When Ca2PdBe3 (No. 166) is calculated with r2SCAN meta-GGA, the formation energy is -0.02 eV per atom.
When ThFeSi (I41md) is calculated with GGA-PBE, the theoretical density is 8.94 g/cm3, the energy relative to competing phases is 130 meV per atom, the cohesion energy is 5.77 eV per atom and the electronic density of states at the Fermi level N(EF) is 0.92 per eV per atom.